First-principles data

r2SCAN run on TbCuGe (space group P63mc) finished: magnetic moment = 2.0 μ_B/atom
mBEEF run on CoMn3Si2V2 (space group R3m), Pt dopant on a Co site (Pt_Co), site fraction 1/4 finished: DOS within ~0.4 eV of EF = 0.508 states/eV per atom
HISS run on C3Si8Sn3 (space group Cm) finished: DOS within ~0.4 eV of EF = 0.127 states/eV per atom
r2SCAN run on Mo5Ti2V (space group I4/mmm) finished: unit-cell parameter a = 6.256 Å, c-axis lattice parameter = 6.234 Å
r2SCAN run on CSe3Te4Y8 (space group R-3m), neutral Y vacancy (V_Y) (13-fold site), relative to the pure elements, supercell of 32 atoms finished: defect formation enthalpy ΔHf = 1.7 eV
HSE06 run on CdO (space group Pm-3n), neutral Cd vacancy, 24-atom cell, Cd-rich (remark: doubtful: it includes the strain energy of another functional's geometry) finished: defect formation enthalpy ΔHf = 5.8 eV
optB88-vdW run on Ge3Hf4Mo (space group C2/c), Zn dopant on a Ge site (Zn_Ge) (next to 2 Ge and 8 Hf), site fraction 1/12 finished: DOS within ~0.4 eV of EF = 0.595 states/eV per atom
WC run on BrCl5Rb2Ru (space group I4mm), (100) facet, film 3.5 angstroms in thickness finished: work function φ = 5.4 eV
vdW-DF2 run on AuPd2Sn (space group P4/mmm), Ga dopant on a Sn site (Ga_Sn), site fraction 1/8 (remark: doubtful: it includes the strain energy of another functional's geometry) finished: substitutional energy = -0.4 eV
HSEsol run on In3PdSc4 (space group P4/mmm), (110) facet, film 11.6 angstroms in thickness finished: work function φ = 3.9 eV
LDA run on Ca2RuZn3 (space group R-3m), neutral H interstitial defect (H_i), relative to the pure elements, supercell of 24 atoms (remark: doubtful: it includes the strain energy of another functional's geometry) finished: defect formation enthalpy ΔHf = -0.7 eV
PBEsol run on AuCoIn3 (space group P3m1), Sn dopant on an In site (Sn_In) (9-fold site), site fraction 1/18 finished: substitutional energy = 0.0 eV
HISS run on Ag2HgS2Se2Si (space group C2), O dopant on a S site (O_S), site fraction 1/8 finished: theoretical width of the largest electronic gap close to EF = 1.662 eV, theoretical HOMO-LUMO energy gap ΔEHL = 1.662 eV
PBEsol run on BCuHg2SSe3 (space group P1) finished: volume = 21 Å3/atom
PBEsol run on In4GaAl2As7 (space group R3m), neutral In interstitial, 42-atom cell, from the pure elements (remark: doubtful) finished: defect formation enthalpy ΔHf = 2.0 eV
sX-LDA run on Ba2AuO2I (space group R-3m), (11-20) surface, 8.7 Å film finished: electron affinity (EA) = 1.7 eV